First-principles data

## L12 Ni3Fe (Pm-3m), +4.5% biaxial strain in the (111) plane, other dimensions held
PBEsol+SOC results
density of states N(E) averaged over approximately EF ± 0.2 eV: 0.802 states/eV per atom
largest local magnetic moment (spin contribution): 2.962 μB
maximum absolute local orbital moment: 0.062 μB
lab value: unstrained Ni3Fe (Cu3Au type (L1_2), Pm-3m): ordered moment 2.97 μB (for Fe, 298 K, neutron diffraction and magnetization)